{"compound": "Pb2HfF8", "space_group": "C2/m", "system": "(001) surface", "method": "r²SCAN+rVV10", "ionization energy [eV]": 7.0}
{"compound": "Sm16OsZn7Sb32", "space_group": "I-42m", "method": "r²SCAN+rVV10", "bulk modulus [GPa]": 68}
{"compound": "In16MnTi47", "space_group": "Cm", "method": "r2SCAN meta-GGA", "volume [Å³ per atom]": 18}
{"compound": "Na2CdSnS4", "space_group": "I-4", "method": "r²SCAN+rVV10", "magnetic moment [μB per atom]": 0.0}